Simulation summary

According to r²SCAN+rVV10+SOC, Pb substituting for Al (next to 6 Al and 8 Ru) in Ru3CuAl4 (space group Pmmm) (1 in 16) has a DOS within ~0.4 eV of EF of 0.269 states/eV per atom.
At the DFT (PBEsol) level, Sc3 Si1 Te2 (space group C2/m, No. 12) shows a DOS within ~0.4 eV of EF of 0.407 states/eV per atom, a Hill-averaged shear modulus GH of 44.26 GPa, a modulus of elasticity (Hill average) of 110.4 GPa, a VRH Poisson's ratio of 0.247, a polycrystalline P-wave velocity of 5.108 km s⁻¹ and an isotropic aggregate VS of 2.962 km s⁻¹.